Crystal & Case & Functional & Remark & min E$_{seg}$ vs. interstitial solute in bulk Ru (E$_{seg}$ < 0: segregation favored) [eV] \\
\hline
B atom at the [1-100]-axis symmetric tilt grain boundary on the (11-24) plane of hcp Ru & one solute atom per 0.65 nm² & RPBE & the same calculation in r2SCAN missed its lab check & -2.11 \\